According to r2SCAN+rVV10, rhombohedral LaS<sub>2</sub>Tl (#166) has a density of 5.86 g/cm³, an energy above competing phases of 8 meV/atom and a cohesive energy of 4.92 eV/atom. According to r2SCAN+rVV10, tetragonal BiGe<sub>2</sub>In (#122) has a density of 6.41 g/cm³, an energy above competing phases of 190 meV/atom, a cohesive energy of 3.16 eV/atom and a states at Fermi level of 0.10 per eV per atom. At the HSE06 level, orthorhombic Dy<sub>2</sub>S<sub>2</sub>Te (#62) shows a density of 7.01 g/cm³ and an energy above competing phases of 98 meV/atom. At the r2SCAN+U+rVV10 level, MnGaO3F (Imma) shows a density of 5.46 g/cm³ and an energy above competing phases of 50 meV/atom. According to vdW-DF3-opt2, monoclinic ClN<sub>2</sub>Rb<sub>2</sub> (#12) has a density of 2.94 g/cm³, an energy above competing phases of 26 meV/atom and a states at Fermi level of 0.56 per eV per atom. According to r²SCAN, orthorhombic Ag<sub>2</sub>S<sub>2</sub>SnTe (#44) has a density of 5.34 g/cm³, an energy above competing phases of 38 meV/atom and a cohesive energy of 3.12 eV/atom. At the r²SCAN level, tetragonal CaO<sub>8</sub>Te<sub>3</sub> (#84) shows a density of 5.93 g/cm³, an energy above competing phases of 20 meV/atom and a cohesive energy of 4.15 eV/atom. In the lab, CaO8Te3 (carlfriesite, C2/c) shows a density of 5.699 g/cm³ (calculated from cell, X-ray). According to r2SCAN+U, triclinic BrCrHoO<sub>4</sub> (#2) has a density of 5.31 g/cm³ and an energy above competing phases of 32 meV/atom. According to r²SCAN, C54 Ge<sub>2</sub>Ti (#70) has a density of 6.75 g/cm³, an energy above competing phases of 48 meV/atom, a cohesive energy of 4.53 eV/atom and a states at Fermi level of 0.33 per eV per atom. In experiments on it, the density is 6.69 g/cm³ (TiSi2 type, X-ray). According to r²SCAN, CaAlSiO4F (C2/c) has a density of 3.44 g/cm³, an energy above competing phases of -1 meV/atom and a cohesive energy of 6.26 eV/atom. According to r²SCAN, rhombohedral Cu<sub>6</sub>MnPd<sub>12</sub> (#148) has a density of 10.73 g/cm³, an energy above competing phases of 27 meV/atom, a cohesive energy of 4.12 eV/atom and a states at Fermi level of 0.78 per eV per atom. At the r2SCAN+rVV10 level, brownmillerite In<sub>2</sub>O<sub>5</sub>Sr<sub>2</sub> shows a density of 5.80 g/cm³, an energy above competing phases of 61 meV/atom and a cohesive energy of 5.02 eV/atom. According to PBEsol, Heusler Cu<sub>2</sub>InSc (#225) has a density of 7.56 g/cm³, an energy above competing phases of 6 meV/atom and a states at Fermi level of 0.37 per eV per atom. At the r2SCAN+rVV10 level, tetragonal GeMgNa<sub>2</sub>Te<sub>4</sub> (#82) shows a density of 4.01 g/cm³, an energy above competing phases of 68 meV/atom and a cohesive energy of 2.95 eV/atom. At the r²SCAN level, hexagonal InO<sub>3</sub>Sc (#194) shows a density of 5.34 g/cm³ and a cohesive energy of 5.68 eV/atom. At the r²SCAN level, monoclinic La<sub>7</sub>Rh<sub>5</sub> (#12) shows a density of 7.43 g/cm³, an energy above competing phases of 20 meV/atom, a cohesive energy of 5.26 eV/atom and a states at Fermi level of 0.62 per eV per atom. At the r2SCAN+rVV10 level, monoclinic ordered ZnTe<sub>0.5</sub>S<sub>0.5</sub> (#8) shows a density of 5.15 g/cm³, an energy above competing phases of 48 meV/atom and a cohesive energy of 2.94 eV/atom. According to r²SCAN, BaTiO3 (Amm2) has a density of 5.95 g/cm³, an energy above competing phases of -40 meV/atom and a cohesive energy of 6.46 eV/atom. In the lab, BaTiO3 (tetragonal, P4mm) shows a density of 6.08 g/cm³ (293 K). At the r²SCAN level, Ti2Pt3 (Cmcm) shows a density of 14.51 g/cm³, an energy above competing phases of 15 meV/atom, a cohesive energy of 6.29 eV/atom and a states at Fermi level of 0.56 per eV per atom. At the r2SCAN+rVV10 level, 1T-NbSe<sub>2</sub> (#164) shows a density of 6.30 g/cm³, an energy above competing phases of 47 meV/atom, a cohesive energy of 5.02 eV/atom and a states at Fermi level of 0.60 per eV per atom. In experiments on NbSe2 (P63/mmc), the density is 6.28 g/cm³. According to r2SCAN+U, MgNb4VO12 (P1) has a density of 4.87 g/cm³ and an energy above competing phases of 65 meV/atom. At the r²SCAN level, tetragonal In<sub>2</sub>PuSb (#123) shows a density of 9.67 g/cm³, an energy above competing phases of -4 meV/atom, a cohesive energy of 3.18 eV/atom and a states at Fermi level of 0.62 per eV per atom. According to r²SCAN, rhombohedral CuF<sub>6</sub>Ni (#148) has a density of 4.52 g/cm³, an energy above competing phases of 19 meV/atom and a cohesive energy of 3.52 eV/atom. According to r2SCAN+U, Y2V2O7 (P-1) has a density of 4.07 g/cm³ and an energy above competing phases of 79 meV/atom.